Computed values

## a-In-Zn-O (cation ratio In:Zn = 1:3), O atom (neighbours Zn at 2.06 Å (which has 4 O), In at 2.11 Å (5 O), In at 2.25 Å (6 O), In at 2.33 Å (6 O), Zn at 2.50 Å (5 O); H at 2.30 Å; 2.3 Å from the defect) at interstitial H (charge 0; as H on metal; nearest metals Zn at 1.7 Å, Zn at 1.8 Å, Zn at 2.8 Å, Zn at 2.9 Å and In at 2.9 Å)
HSE06 on r2SCAN geometries results
remark: a learned potential made the glass; the structure isn't a minimum in HSE06; this form is never the stable one in HSE06
A_iso(¹⁷O): -38.0 MHz
¹⁷O hyperfine principal value (smallest in magnitude): -20.1 MHz
principal value of A(¹⁷O) with the second-largest magnitude: -20.2 MHz
largest-magnitude principal component of the oxygen-17 hyperfine interaction: -73.6 MHz

## low-density amorphous InGaZnO4 (5.24 g/cm³), O atom (neighbours Zn at 1.92 Å (which has 4 O), Zn at 1.99 Å (4 O), In at 2.03 Å (4 O), Zn at 2.32 Å (4 O); 3.57 Å from the defect) at an O vacancy holding one H (charge 0; as H on metal; the missing O was bonded to 2 In and 2 Zn; nearest metals In at 1.8 Å, In at 2.2 Å, Zn at 2.3 Å, Zn at 2.5 Å and Ga at 4.0 Å)
HSE06 on r2SCAN geometries results
remark: not checked against measurements; a learned potential made the glass; this form is never the stable one in HSE06
A_iso(¹⁷O): -48.4 MHz
¹⁷O hyperfine principal value (smallest in magnitude): -38.1 MHz
principal value of A(¹⁷O) with the second-largest magnitude: -38.4 MHz
largest-magnitude principal component of the oxygen-17 hyperfine interaction: -68.7 MHz

## a-In–Ga–Zn–O with cation ratio In:Ga:Zn = 2:1:1, O atom (neighbours In at 2.04 Å (which has 4 O), In at 2.15 Å (6 O), In at 2.20 Å (5 O), In at 2.24 Å (6 O); 2.71 Å from the defect) at an O vacancy (charge +1; the missing O was bonded to 3 In and 1 Ga; nearest metals In at 1.9 Å, Ga at 2.2 Å, In at 2.7 Å, In at 3.4 Å and In at 3.6 Å)
LAK on r2SCAN geometries results
remark: not checked against measurements; a learned potential made the glass; this form is never the stable one in HSE06
A_iso(¹⁷O): -60.3 MHz
¹⁷O hyperfine principal value (smallest in magnitude): -50.7 MHz
principal value of A(¹⁷O) with the second-largest magnitude: -51.0 MHz
largest-magnitude principal component of the oxygen-17 hyperfine interaction: -79.1 MHz

## a-In–Ga–Zn–O with cation ratio In:Ga:Zn = 1:1:4, O atom (neighbours Zn at 1.93 Å (which has 3 O), Zn at 1.94 Å (4 O), Zn at 1.98 Å (4 O), Zn at 2.00 Å (5 O); H at 2.22 Å; 2.22 Å from the defect) at an O vacancy holding two H (charge +1; as two H on metals; the missing O was bonded to 1 In and 3 Zn; nearest metals Zn at 1.8 Å, Zn at 1.9 Å, Zn at 2.1 Å, In at 2.6 Å and Ga at 3.2 Å)
HSE06 on r2SCAN geometries results
remark: a learned potential made the glass; this form is never the stable one in HSE06
A_iso(¹⁷O): -37.0 MHz
¹⁷O hyperfine principal value (smallest in magnitude): -7.0 MHz
principal value of A(¹⁷O) with the second-largest magnitude: -7.0 MHz
largest-magnitude principal component of the oxygen-17 hyperfine interaction: -95.0 MHz

## amorphous In-Zn oxide (In:Zn = 2:1), O atom (neighbours Zn at 1.95 Å (which has 4 O), In at 2.15 Å (6 O), In at 2.22 Å (4 O), In at 2.23 Å (6 O); 3.39 Å from the defect) at an O vacancy (charge +1; the missing O was bonded to 4 In; nearest metals In at 2.0 Å, In at 2.3 Å, In at 2.4 Å, In at 2.8 Å and Zn at 3.7 Å)
LAK on r2SCAN geometries results
remark: not checked against measurements; a learned potential made the glass; the structure isn't a minimum in HSE06; it may ionize in a larger cell; this form is never the stable one in HSE06
A_iso(¹⁷O): -31.6 MHz
¹⁷O hyperfine principal value (smallest in magnitude): -24.0 MHz
principal value of A(¹⁷O) with the second-largest magnitude: -24.1 MHz
largest-magnitude principal component of the oxygen-17 hyperfine interaction: -46.6 MHz

## a-In–Ga–Zn–O with cation ratio In:Ga:Zn = 1:4:1, O atom (neighbours Ga at 1.83 Å (which has 4 O), Zn at 1.97 Å (6 O), In at 2.08 Å (4 O); 3.33 Å from the defect) at an O vacancy (charge +1; the missing O was bonded to 1 In, 1 Ga and 1 Zn; nearest metals In at 2.0 Å, Ga at 2.1 Å, Zn at 2.2 Å, Ga at 3.3 Å and Ga at 3.7 Å)
DFT-r2SCAN results
remark: not checked against measurements; a learned potential made the glass; this form is never the stable one in HSE06
A_iso(¹⁷O): -44.9 MHz
¹⁷O hyperfine principal value (smallest in magnitude): -35.7 MHz
principal value of A(¹⁷O) with the second-largest magnitude: -36.0 MHz
largest-magnitude principal component of the oxygen-17 hyperfine interaction: -62.9 MHz

## a-Ga-Zn-O (cation ratio Ga:Zn = 2:1), O atom (neighbours Ga at 1.87 Å (which has 4 O), Zn at 2.00 Å (4 O), Ga at 2.03 Å (5 O), Zn at 2.04 Å (6 O); 2.36 Å from the defect) at interstitial H (charge 0; as H on metal; nearest metals Zn at 1.7 Å, Ga at 1.9 Å, Ga at 2.6 Å, Zn at 2.8 Å and Ga at 3.4 Å)
DFT-r2SCAN results
remark: a learned potential made the glass; the structure isn't a minimum in HSE06; this form is never the stable one in HSE06
A_iso(¹⁷O): -36.5 MHz
¹⁷O hyperfine principal value (smallest in magnitude): -17.5 MHz
principal value of A(¹⁷O) with the second-largest magnitude: -17.8 MHz
largest-magnitude principal component of the oxygen-17 hyperfine interaction: -74.4 MHz

## amorphous Ga2O3, O atom (neighbours Ga at 1.84 Å (which has 4 O), Ga at 1.95 Å (4 O), Ga at 2.06 Å (5 O); 3.09 Å from the defect) at an O vacancy holding one H (charge 0; as H on metal; the missing O was bonded to 3 Ga; nearest metals Ga at 1.6 Å, Ga at 2.0 Å, Ga at 2.1 Å, Ga at 3.3 Å and Ga at 3.4 Å)
DFT-r2SCAN results
remark: not checked against measurements; a learned potential made the glass; this form is never the stable one in HSE06
A_iso(¹⁷O): -54.6 MHz
¹⁷O hyperfine principal value (smallest in magnitude): -46.6 MHz
principal value of A(¹⁷O) with the second-largest magnitude: -46.9 MHz
largest-magnitude principal component of the oxygen-17 hyperfine interaction: -70.3 MHz

## a-In–Ga–Zn–O with cation ratio In:Ga:Zn = 1:3:6, O atom (neighbours Ga at 1.87 Å (which has 5 O), Zn at 1.94 Å (4 O), Zn at 2.02 Å (5 O), Zn at 2.33 Å (5 O); 2.52 Å from the defect) at interstitial H (charge 0; as H on metal; nearest metals Zn at 1.8 Å, Zn at 1.8 Å, Zn at 2.1 Å, Zn at 2.4 Å and Ga at 3.0 Å)
HSE06 on r2SCAN geometries results
remark: a learned potential made the glass; the structure isn't a minimum in HSE06; this form is never the stable one in HSE06
A_iso(¹⁷O): -14.4 MHz
¹⁷O hyperfine principal value (smallest in magnitude): 3.6 MHz
principal value of A(¹⁷O) with the second-largest magnitude: 3.7 MHz
largest-magnitude principal component of the oxygen-17 hyperfine interaction: -50.4 MHz

## amorphous In-Ga-Zn oxide (In:Ga:Zn = 1:2:1), O atom (neighbours Ga at 1.86 Å (which has 3 O), Ga at 1.96 Å (4 O), In at 2.17 Å (6 O), Zn at 2.34 Å (5 O); 3.02 Å from the defect) at an O vacancy (charge +1; the missing O was bonded to 1 In, 2 Ga and 1 Zn; nearest metals Ga at 1.8 Å, Zn at 2.3 Å, Ga at 2.4 Å, In at 2.5 Å and Ga at 3.6 Å)
LAK on r2SCAN geometries results
remark: not checked against measurements; a learned potential made the glass; this form is never the stable one in HSE06
A_iso(¹⁷O): -42.9 MHz
¹⁷O hyperfine principal value (smallest in magnitude): -31.7 MHz
principal value of A(¹⁷O) with the second-largest magnitude: -32.3 MHz
largest-magnitude principal component of the oxygen-17 hyperfine interaction: -64.8 MHz

## a-In–Ga–Zn–O with cation ratio In:Ga:Zn = 1:3:2, O atom (neighbours Ga at 1.89 Å (which has 5 O), In at 2.09 Å (5 O), In at 2.16 Å (4 O); 2.68 Å from the defect) at an O vacancy (charge +1; the missing O was bonded to 1 In and 2 Ga; nearest metals In at 2.1 Å, Ga at 2.1 Å, Ga at 2.8 Å, Ga at 3.2 Å and Ga at 3.3 Å)
HSE06 on r2SCAN geometries results
remark: not checked against measurements; a learned potential made the glass; it may ionize in a larger cell; this form is never the stable one in HSE06
A_iso(¹⁷O): -115 MHz
¹⁷O hyperfine principal value (smallest in magnitude): -107 MHz
principal value of A(¹⁷O) with the second-largest magnitude: -107 MHz
largest-magnitude principal component of the oxygen-17 hyperfine interaction: -132 MHz

## a-In-Ga-O (cation ratio In:Ga = 2:1), O atom (neighbours In at 2.12 Å (which has 5 O), In at 2.19 Å (5 O), In at 2.27 Å (5 O), In at 2.45 Å (6 O); 3.26 Å from the defect) at an O vacancy (charge +1; the missing O was bonded to 4 In; nearest metals In at 2.1 Å, In at 2.2 Å, In at 2.3 Å, In at 2.7 Å and Ga at 3.6 Å)
LAK on r2SCAN geometries results
remark: not checked against measurements; a learned potential made the glass; this form is never the stable one in HSE06
A_iso(¹⁷O): -59.3 MHz
¹⁷O hyperfine principal value (smallest in magnitude): -46.0 MHz
principal value of A(¹⁷O) with the second-largest magnitude: -46.5 MHz
largest-magnitude principal component of the oxygen-17 hyperfine interaction: -85.5 MHz

## a-Ga-Zn-O (cation ratio Ga:Zn = 1:5), O atom (neighbours Ga at 1.86 Å (which has 3 O), Zn at 2.01 Å (4 O), Zn at 2.04 Å (4 O), Zn at 2.05 Å (4 O); 2.9 Å from the defect) at an O vacancy (charge +1; the missing O was bonded to 2 Ga and 1 Zn; nearest metals Ga at 1.6 Å, Zn at 2.0 Å, Ga at 2.9 Å, Zn at 3.0 Å and Ga at 3.4 Å)
HSE06 on r2SCAN geometries results
remark: not checked against measurements; a learned potential made the glass; this form is never the stable one in HSE06
A_iso(¹⁷O): -54.1 MHz
¹⁷O hyperfine principal value (smallest in magnitude): -41.9 MHz
principal value of A(¹⁷O) with the second-largest magnitude: -42.4 MHz
largest-magnitude principal component of the oxygen-17 hyperfine interaction: -78.0 MHz

## a-In–Ga–Zn–O with cation ratio In:Ga:Zn = 3:1:2, O atom (neighbours Ga at 1.83 Å (which has 5 O), In at 2.08 Å (4 O), In at 2.18 Å (6 O); 3.08 Å from the defect) at an O vacancy (charge +1; the missing O was bonded to 4 In; nearest metals In at 1.9 Å, In at 2.2 Å, In at 2.3 Å, In at 2.4 Å and Ga at 3.4 Å)
LAK on r2SCAN geometries results
remark: not checked against measurements; a learned potential made the glass; it may ionize in a larger cell
A_iso(¹⁷O): -40.1 MHz
¹⁷O hyperfine principal value (smallest in magnitude): -27.6 MHz
principal value of A(¹⁷O) with the second-largest magnitude: -27.9 MHz
largest-magnitude principal component of the oxygen-17 hyperfine interaction: -64.9 MHz

## a-Ga-Zn-O (cation ratio Ga:Zn = 5:1), O atom (neighbours Ga at 1.88 Å (which has 4 O), Ga at 1.89 Å (3 O), Ga at 1.95 Å (5 O); 3.02 Å from the defect) at an O vacancy (charge +1; the missing O was bonded to 2 Ga and 1 Zn; nearest metals Ga at 1.9 Å, Ga at 2.0 Å, Zn at 2.5 Å, Ga at 3.0 Å and Ga at 3.2 Å)
LAK on r2SCAN geometries results
remark: not checked against measurements; a learned potential made the glass; this form is never the stable one in HSE06
A_iso(¹⁷O): -67.1 MHz
¹⁷O hyperfine principal value (smallest in magnitude): -58.7 MHz
principal value of A(¹⁷O) with the second-largest magnitude: -59.1 MHz
largest-magnitude principal component of the oxygen-17 hyperfine interaction: -83.5 MHz

## a-In–Ga–Zn–O with cation ratio In:Ga:Zn = 1:1:2, O atom (neighbours Ga at 1.87 Å (which has 4 O), In at 2.06 Å (5 O), In at 2.18 Å (4 O); 2.77 Å from the defect) at an O vacancy (charge +1; the missing O was bonded to 3 In and 1 Zn; nearest metals In at 2.0 Å, Zn at 2.0 Å, In at 2.4 Å, In at 2.8 Å and Zn at 3.7 Å)
HSE06 on r2SCAN geometries results
remark: not checked against measurements; a learned potential made the glass; this form is never the stable one in HSE06
A_iso(¹⁷O): -116 MHz
¹⁷O hyperfine principal value (smallest in magnitude): -103 MHz
principal value of A(¹⁷O) with the second-largest magnitude: -103 MHz
largest-magnitude principal component of the oxygen-17 hyperfine interaction: -141 MHz